DFT results

At the PET-OMat-S (machine-learned potential) level, Cr6Ta3ZrHf2 [#65] (remark: without LO-TO splitting) shows a highest Γ-point phonon frequency of 219 cm-1.
According to PET-MAD-S 1.6+D3(BJ) (machine-learned potential), CdZnTe2 [#8] has a max. Γ phonon freq. (computed cell) of 181.8 cm-1.
According to PBEsol, Pd4Mo [#87] ((001)-plane biaxial strain: +3%) has a volume of 14.8 Å3/atom.
At the PET-OMAD-S+D3(BJ) (machine-learned potential) level, H3F2 [#1] (pressure: 6 GPa) shows a volume of 7.4 Å3/atom.
At the PBEsol level, Ti3VGa2N2 [P3m1] shows an incompressibility of 179 GPa.
At the optB88-vdW level, Sr4Po3S [#221] shows a ΔE_f of -1.71 eV per atom.
At the LDA level, Mg2Te3O [P21] shows a volume of 24.9 Å3/atom.
According to r²SCAN+SOC, Pt8W [#139] has an electronic DOS in a window of about ±0.2 eV centered on the Fermi energy of 0.848 states/eV per atom.
At the SOGGA level, InAlSe2 [#123] shows a volume of 22.0 Å3/atom.
At the r2SCAN level, TlY2CsSe4 [#187] (uniaxially strained by +1% along [0001], zero transverse strain) shows an E(ε) − E(0) of 0.711 meV per atom and a uniaxial stress σ (positive in tension) of 0.736 GPa.
According to PBEsol, BiAgF4 [#141] has a harmonic mean of the directional hole effective masses of 5.997 m₀, a Voigt–Reuss–Hill shear modulus of 21.49 GPa, a VRH Young's modulus of 59.22 GPa, an elastic constant C11 of 108.5 GPa and an elastic constant C12 of 63.92 GPa.
At the PET-OMat-S (machine-learned potential) level, Be3Cd3S2Se4 [#156] shows a Voigt–Reuss–Hill shear modulus of 23.25 GPa, a VRH Young's modulus of 61.34 GPa, an elastic constant C11 of 76.94 GPa, an elastic constant C12 of 39.83 GPa, an elastic constant C13 of 37.53 GPa and an elastic constant C33 of 139.4 GPa.
According to AM05, ZrSc3O [#221] (constrained to the Y3ZrO lattice) has a calculated bandgap of 0.00 eV.
According to r²SCAN+rVV10, ScMgRbCl6 [#149] has a volume of 29.0 Å3/atom.
At the HSE06 level, InAl5SbAs5 [#8] (remark: doubtful) shows a conduction-band effective mass of 0.21 m₀.
According to LDA, Ba2RuInO6 [Fm-3m] (+0.5% biaxial strain in the (111) plane) (remark: not the ground state) has a magnetic moment of 0.30 μ_B/atom.
At the HSE12+SOC level, ScAcSeO6 [#149] (constrained to the AcScTeO6 lattice) shows a calculated direct gap E_g,dir of 4.189 eV.
According to rVV10, TiYO [#129] has an incompressibility of 129 GPa.
At the PBEsol level, AuNb2Hf [#123] shows an electronic DOS in a window of about ±0.2 eV centered on the Fermi energy of 0.820 states/eV per atom.
According to HSE06, PdBaSb [#187] (constrained to the BaPdAs lattice) has a calculated bandgap of 0.00 eV.
According to PBEsol+U, ZnBeS2 [#26] has a calculated direct gap E_g,dir of 3.611 eV.
According to HSE06, CdAlSbSe [R3m] has a calculated bandgap of 1.23 eV.
At the r²SCAN+SOC level, AlIn2NAs2 [#119] shows a volume of 21.8 Å3/atom.
According to HISS, SnGa2AuSr [#44] has a calculated bandgap of 0.00 eV.
According to HSE06, NiZn5 [R32] has an electronic DOS in a window of about ±0.2 eV centered on the Fermi energy of 0.258 states/eV per atom.
At the HSE06 level, L12 CuPt3 [#221] shows a volume of 14.4 Å3/atom.
According to LDA, Ti2Ta3CN4 [#187] has an electronic DOS in a window of about ±0.2 eV centered on the Fermi energy of 0.575 states/eV per atom and a largest single-site spin moment (m_max) of 0.000 μB.
At the SG4 level, In2AgZnZr2 [#187] shows a calculated bandgap of 0.00 eV.
At the optB88-vdW level, Sn2SSeTe2 [#160] shows an electronic DOS in a window of about ±0.2 eV centered on the Fermi energy of 0.697 states/eV per atom.
At the r2SCAN level, SnHf3O8 [#121] ((001)-plane biaxial strain: +3.6%) shows a wavenumber of the lowest-lying optical phonon at the Brillouin zone centre (negative if imaginary) of -42.25 cm-1, a mean electronic dielectric constant ε_∞ of 4.771, a directionally averaged long-wavelength refractive index of 2.184 and a n_e − n_o of -0.141.
At the HISS level, Bi2Sr3O4Te2 [#166] shows a calculated bandgap of 1.65 eV.
According to PET-MAD-S 1.6 (machine-learned potential), GaRh7 [#225] (uniaxial strain ε = +1.6% along [001]) has a volume of 13.8 Å3/atom.